r2SCAN predicts that an O atom (bonded to 2 Ga and 1 Zn; 3.51 Å from the defect) at interstitial H (charge -1; as a hydroxyl; nearest metals Ga at 2.4 Å, Zn at 2.5 Å, Ga at 2.5 Å, Zn at 2.7 Å and Zn at 2.8 Å) in a-InGaZnO4 model prepared by cooling at 3 K/ps (remark: such values missed their lab check; a learned potential made the glass; it may ionize in a larger cell; metals trap two of the electrons, and in HSE06 such forms are almost never as stable as charge +1; includes a lasting rearrangement of the glass) has a ¹⁷O NMR quadrupolar coupling parameter C_Q of 5.02 MHz and a ηQ of 0.46.